We ran HSE06 hybrid DFT on Ti4SrO8 [C2/m, No. 12] and found that its calculated smallest valence-to-conduction band separation at the same k-point is 1.62 eV.
When AlOF [Pnma] is calculated with HSE06 hybrid DFT, the calculated smallest valence-to-conduction band separation at the same k-point is 7.75 eV and the calculated band gap with SOC is 7.46 eV.
We ran HSE06 hybrid DFT on IrS2H [R3m, No. 160] and found that its calculated smallest valence-to-conduction band separation at the same k-point is 2.61 eV, its calculated band gap with SOC is 2.46 eV and its calculated smallest same-k valence-to-conduction gap with SOC is 2.54 eV.
We ran r2SCAN meta-GGA on ZnEuAsH [P3m1, No. 156] and found that its calculated smallest valence-to-conduction band separation at the same k-point is 0.35 eV.
We ran HSE06 hybrid DFT on ordered Cs1.5K0.5WS4 [P-3m1, No. 164] and found that its calculated smallest valence-to-conduction band separation at the same k-point is 3.04 eV, its calculated band gap with SOC is 3.01 eV and its calculated smallest same-k valence-to-conduction gap with SOC is 3.02 eV.
When hexagonal NiSe [P63/mmc, No. 194] is calculated with HSE06 hybrid DFT, the calculated smallest valence-to-conduction band separation at the same k-point is 1.77 eV.
We ran r2SCAN+rVV10 on C16H13CuIN2P [P-1, No. 2] and found that its calculated smallest valence-to-conduction band separation at the same k-point is 2.14 eV and its calculated band gap with SOC is 2.09 eV.
When K5NaO2Br2 [Amm2] is calculated with HSE06 hybrid DFT, the calculated smallest valence-to-conduction band separation at the same k-point is 2.50 eV and the calculated band gap with SOC is 2.50 eV.